## gas-phase dissociation MoO2EtCl⁺ → Mo(O)EtCl⁺ + O
ωB97M-V//ωB97X-D3(BJ) results
remark: not checked against measurements
dissociation energy at 0 K: 3.85 eV

## Si0.5Ge0.5(100), with OH on each dimer's Si and H on its Ge, on alternate sides of the row, reaction OH* + aniline → NHPh* + H2O, 1.22 nm² cell
r2SCAN+rVV10 results
remark: one random arrangement of the alloy
length of the new Si-N bond in the product: 1.75 Å

## Si–N bond cleavage in the silicon oxynitride cluster model Si(OSiH3)2(NH2)-NHSiH3 by HF2⁻ in aqueous solution, 3 further explicit waters, etchant at 1 mol/L, associative path
LC-ωPBE-D3(BJ)/SMD//B3LYP-D4 results
remark: this method missed its lab check; probably overstates the barrier, as another protonated group would leave first; ωB97M-V's Si-N barriers are far below those from measured etch rates
Gibbs energy barrier at 25 °C (largest rise from the reactants or any minimum reached first): 50.5 kJ/mol
log10 of the Eyring rate per bond in s⁻¹ (25 °C, 1 mol/L of etchant): 3.9

## In_Ni in the outermost plane of δ-Ni2Si(100) (Ni termination), axes b < a < c, In relaxes off the site
r2SCAN+rVV10 on rescaled rev-vdW-DF2 geometries results
remark: the same calculation in rev-vdW-DF2 missed its lab check on pure metals
segregation energy (from the like site 4.4 Å deep, negative if this site is favored): -3.02 eV

## Si, substitutional Mg atom, charge -2, atom: Si with 3 Si at 2.32 Å and 1 Mg at 2.50 Å, 2.5 Å from the defect
r2SCAN ΔSCF results
remark: such values missed their lab check; one k-point can split like atoms by about 0.3 eV; the frozen core may make Si's shifts 10 to 20% too large
core-level Si 2p binding-energy shift (relative to the perfect crystal): -1.58 eV
initial-state part of the Si 2p shift (relative to the perfect crystal): -1.55 eV
final-state (screening) part of the Si 2p shift (relative to the perfect crystal): -0.03 eV

## the gas-phase reaction HfCpCl3 + Si(NH2)3 → HfCpCl2 + SiCl(NH2)3, second reactant: a molecular model of a K centre, which is a threefold Si with an unpaired electron; surface modeled: silicon nitride
PBE0-D3(BJ)//ωB97X-D3(BJ) results
remark: not checked against measurements; strong spin-orbit coupling is left out
reaction enthalpy at 298 K: -8.7 kJ/mol

## Si27C18O45H54 model of porous organosilicate glass (SiCOH) with two methyls for every three silicon atoms, reaction Si-O + NH3 → Si-NH2 + H-O of one molecule with one Si-O bond, at one 1.62 Å bond picked as typical, with the attacked Si bonded to 3 O and 1 C, and the leaving O to 2 Si at an angle of 152° to the bond, with the molecule beside it, before it reacts
r2SCAN+rVV10 results
remark: the glass is a bond-switching model
distance from the attacked Si to the leaving O: 1.62 Å
distance from the attacked Si to the molecule's N: 4.03 Å
distance from the molecule's N to the transferred H: 1.02 Å
distance from the leaving O to the transferred H: 3.93 Å

## 4-layer stack of H-MoTe2 in AbA BcB CbC AcA stacking, sites lettered from the bottom, anions in capitals
optB86b-vdW results
remark: not checked against measurements
calculated band gap: 0.84 eV

## Mo3Al8 [C2/m, monoclinic], missing Al atom, the 4i Al site whose nearest neighbor is Mo at 2.55 Å, cell with β = 101°
r2SCAN + dilute-defect thermodynamics results
remark: not checked against measurements
effective formation energy at low temperature (stoichiometric crystal): 1.96 eV

## non-crystalline SiO2 with 4.1 surface OH groups per square nanometer, reaction O-H* + Hf(NMe2)4 → O-Hf(NMe2)3* + HNMe2 (Hf(NMe2)4 = tetrakis(dimethylamido)hafnium) at a full inhibitor layer of butyltrihydroxysilane (bound by Si(nBu)(OH)3 + H* → SiC4H11O2* + H2O; 2.8 per nm²), 1.45 nm² cell
r2SCAN+rVV10 results
remark: an unconfirmed saddle; one patch of a glass that a learned potential made; the slab has a lower form
reacting H-N distance at the transition state: 1.05 Å
reacting Hf-O distance at the transition state: 3.12 Å
reacting O-H distance at the transition state: 1.63 Å
reacting Hf-N distance at the transition state: 2.32 Å

## adsorbate-free Co (0001) facet, S atom (in C4H9S; bonded to C, and to 3 Co of the surface) of reacted BuSH (split into C4H9S (on Co) and H (on Co)), coverage 1.19 per nm²
RPBE ΔSCF on r2SCAN+rVV10 geometries results
remark: its lab check passed, but had no case like this; other products may be lower
core-level S 2p3/2 binding energy (from the Fermi level, calibrated to one measured line): 162.13 eV

## amorphous In-Ga-O with In:Ga = 1:2, O atom (neighbours Ga at 1.86 Å (which has 3 O), Ga at 1.89 Å (4 O), In at 2.20 Å (6 O); 3.07 Å from the defect) at an O vacancy (charge +1; the missing O was bonded to 4 Ga; nearest metals Ga at 1.9 Å, Ga at 2.3 Å, Ga at 2.3 Å, Ga at 2.4 Å and Ga at 3.2 Å)
r²SCAN results
remark: a learned potential made the glass; this form is never the stable one in HSE06
net s spin on the atom (in its PAW sphere): 0.004 electrons
net p spin on the atom (in its PAW sphere): 0.061 electrons

## ZnGaInO4 [P2/m, monoclinic], pair made of a missing Ga atom and a Si substitutional on Ga, Ga and Zn ordered in rows, charge -2, C1 symmetry, local vibrational mode: the highest of 4, mainly a stretch of O-Si
HSE06 at r2SCAN's lattice results
remark: its lab check passed, but had no case like this
harmonic wavenumber: 986 cm-1

## La,Ta-codoped polar orthorhombic HfO2 (Pca2₁) with 12.5% La and 12.5% Ta on the cation sites, stress-free, one quasi-random Hf24La4Ta4O64 cell, uniform polarization reversal with oxygen crossing the cation planes, through Pbcm
r2SCAN+rVV10 results
remark: the polar phase is strongly distorted
mean travel of the anions relative to the cations: 0.834 Å
effective charge of an anion over its travel: -2.02 e

## gas-phase dissociative ionization e⁻ + ZnMe(NCO) → Zn(NCO) + CH3⁺ + 2 e⁻
r2SCAN-D4//ωB97X-D3(BJ) results
remark: not checked against measurements
thermochemical threshold energy at 0 K: 13.27 eV

## the intermediate in the aqueous oxidation of the Si-Si bond of Si(OSiH3)2(SiH3)-SiH3 (a cluster model of silicon under its native oxide) by peracetic acid, 3 further explicit waters, etchant at 1 mol/L, multistep oxidation; at this point: adduct
ωB97M-V/SMD//B3LYP-D4 results
Si-Si Wiberg bond order (bond to the leaving group): 0.91
intrinsic atomic orbital charge on the central Si: 1.05 e
intrinsic atomic orbital charge on the leaving Si: 0.32 e

## gas-phase dissociation InMe2(NCO) → InMe2 + NCO
B2GP-PLYP-D3(BJ)//ωB97X-D3(BJ) results
remark: not checked against measurements
bond dissociation energy at 0 K: 4.30 eV

## fluorinated monoclinic HfO2(-111), with 18.3 F per nm², ligand transfer F* + Zn(CH3)2 → CH3* + ZnF(CH3), which hands CH3 to a top Hf atom (originally bonded to 5 F and 3 O), 1.31 nm² cell
transition-state theory on r2SCAN+rVV10 results
remark: this method missed its lab check on barriers; a lower path may exist; the products lie above the transition state; the starting site has a lower form; the surface is metastable, as it has a lower form
log10 of the rate of crossing the barrier in s⁻¹ (from the gas at 1 Torr, per free site, 150 °C): -3.2
log10 of the rate of crossing the barrier in s⁻¹ (from the gas at 1 Torr, per free site, 250 °C): -2.4
log10 of the rate of crossing the barrier in s⁻¹ (from the gas at 1 Torr, per free site, 350 °C): -1.8
log10 of the rate constant of crossing the barrier in s⁻¹ (from the adsorbed state, 150 °C): 2.7
log10 of the rate constant of crossing the barrier in s⁻¹ (from the adsorbed state, 250 °C): 4.4
log10 of the rate constant of crossing the barrier in s⁻¹ (from the adsorbed state, 350 °C): 5.5

## the gas-phase dissociation Mg(tBu)Cl⁺ → Mg(tBu)⁺ + Cl
ωB97M-V//ωB97X-D3(BJ) results
remark: not checked against measurements
dissociation energy at 0 K: 3.35 eV

## AlSb [F-43m], N on Sb's site
G₀W₀@r2SCAN + r2SCAN+rVV10 relaxation energies results
remark: spin-orbit coupling matters here, and is left out; not converged with the cell's size; not checked against measurements
transition level above valence band (0/-1): 1.47 eV

## a single Ir adatom on Cu(110) under 3% of biaxial compression
transition-state theory on r2SCAN+rVV10 results
remark: not checked against measurements; the adatom is metastable, as it's lower once it enters or rearranges the surface; the adatom is partly embedded, or the surface buckles under it; the prefactor is assumed, and may be tenfold off; only a scale, as the barrier is under 3 kT
rate per path of exchange with a surface atom (25 °C): 8.8e+11 s⁻¹
rate per path of exchange with a surface atom (100 °C): 1.2e+12 s⁻¹
rate per path of exchange with a surface atom (250 °C): 1.9e+12 s⁻¹
rate per path of exchange with a surface atom (400 °C): 2.3e+12 s⁻¹

## the reaction RuO(tmm)* → RuO* + tmm* on Ru(10-15), tmm: trimethylenemethane
r2SCAN+rVV10//rev-vdW-DF2 results
remark: the same calculation in rev-vdW-DF2 missed its lab check
activation barrier from the adsorbed reactant: 0.73 eV

## Mo [Im-3m, cubic], Zn on Mo's site at the top of the slip by 1/2[1-11] on (110)
r²SCAN results
remark: not checked against measurements
segregation energy (on the site nearest the fault plane, negative if bound): -0.602 eV
change in the fault energy per 1% of sites (estimated for a dilute random solution): -25.4 mJ/m²

## Rh3W [P63/mmc, hexagonal]
RPBE results
remark: not checked against measurements
electron-phonon coupling constant λ: 0.393
transport electron-phonon coupling constant λ_tr (along a): 0.385
transport electron-phonon coupling constant λ_tr (along c): 0.395
logarithmic average phonon energy ω_log: 19.7 meV

## gas-phase reaction ZnH(NHtBu) → ZnH(NH2) + Me2C=CH2
ωB97M-V//PBE0-D3(BJ) results
remark: not checked against measurements
activation enthalpy at 298 K (one step): 273.3 kJ/mol
Gibbs energy of activation at 298 K and 1 bar (one step): 273 kJ/mol
Gibbs energy of activation at 500 K and 1 bar (one step): 273 kJ/mol
Gibbs energy of activation at 700 K and 1 bar (one step): 273 kJ/mol

## InSb [F-43m, cubic], in tension along [110], other stresses relaxed
GGA-PBEsol results
remark: not checked against measurements
engineering tensile strain at the peak stress: 17.5 %

## metathesis reaction In(CH3)3 + AlI3 → In(CH3)2I + Al(CH3)I2 in the gas phase
ωB97X-D3(BJ) results
In-C distance (reacting bond in the first reactant): 2.15 Å
In-C Mayer bond order (reacting bond in the first reactant): 1.03
Hirshfeld charge on the In in the first reactant: 0.60 e
Al-I distance (reacting bond in the second reactant): 2.43 Å
Al-I Mayer bond order (reacting bond in the second reactant): 1.29
Hirshfeld charge on the Al in the second reactant: 0.35 e

## formation of [Pd(C3H4N2)(H2O)3]²⁺ from [Pd(H2O)4]²⁺ and C3H4N2 in aqueous solution with release of H2O, ligand, in any protonation state: imidazole
ωB97M-V/SMD//B3LYP-D4 with no outer waters results
remark: this method missed its lab check; the method's mean absolute error on like measurements is 8.1 log units
log10 of the binding constant at 25 °C: 12.9
standard Gibbs energy of reaction at 25 °C: -73.9 kJ/mol

## wurtzite Al0.75Sc0.25N with B on 8.33% of the cation sites, (0001) film at 0% biaxial strain, one quasi-random Al32Sc12B4N48 cell, uniform polarization reversal through the layered hexagonal structure
r2SCAN+rVV10 results
remark: this method missed its lab check; real films switch at far lower fields
intrinsic coercive field from the path's steepest slope (forward): 19.7 MV/cm
intrinsic coercive field from the path's steepest slope (backward): 23.2 MV/cm

## amorphous Al2O3 on amorphous InGaZn4O7, Al atom (bonded to 5 O at 1.80 to 2.10 Å; 4.1 Å from the defect's centre; 3.1 Å into the amorphous Al2O3 from the interface) at an O vacancy with added 2 H (charge +4; 0.3 Å into the amorphous InGaZn4O7 from the interface) in a stack
PBEsol ΔSCF on HSE06 geometries results
remark: atoms' shifts narrowly missed their lab check; one small model of the interface; includes a wider rearrangement of the stack; atoms move off their sites; the passivant doesn't stay bonded at the defect; the frozen core made Al's shifts 12% off in test molecules
core-level Al 2p binding-energy shift (relative to the same atom without the defect): 1.67 eV
initial-state part of the Al 2p shift (relative to the same atom without the defect): 1.67 eV
final-state (screening) part of the Al 2p shift (relative to the same atom without the defect): 0.00 eV

## H atom transfer from adsorbed CH3CHCH2 to the Al-terminated RuAl(100) surface, leaving CH3CCH2*
RPBE//rev-vdW-DF2 results
activation barrier from the adsorbed reactant: 1.18 eV
energy of the transition state relative to the gas-phase reactant: 0.94 eV

## SiH2I2/fluorinated w-ZnO(10-10) (11.9 F nm⁻²), coverage 0.75 per nm², intact
RPBE-D3//r2SCAN+rVV10 results
remark: not checked against measurements; the surface is metastable, as it has a lower form; at best metastable, as a reacted form is lower in r2SCAN+rVV10
adsorption energy (negative if bound): -0.50 eV